DFT results

compound & case & method & remark & E_vac − E_VBM [eV] \\
\hline
ZrNBr & sheet, -1% biaxial strain in its plane & DFT (PBEsol) & - & 6.2 \\
AsSbSTe2 & sheet & LAK & doubtful & 6.1 \\
MoSe2 (molybdenum diselenide) & ultrathin sheet, uniaxial ΔL/L_0 = +1.2% along the in-plane direction orthogonal to a shortest lattice vector & HSE03 & - & 5.6 \\
Pt3GeSe4 & ultrathin sheet & HSEsol & doubtful & 6.2 \\
HfSSe & sheet & r2SCAN meta-GGA & doubtful & 6.0 \\
WTe2 (tungsten ditelluride) & ultrathin sheet, +3% uniaxial strain along the shortest lattice vector, other dimensions fixed & HSE06@PBE & - & 4.8 \\
WTeSe & ultrathin sheet, strained +0.75% along both in-plane axes & HSE03 & - & 5.1 \\
ZrSSe & ultrathin sheet & vdW-DF-C09 & doubtful & 6.7 \\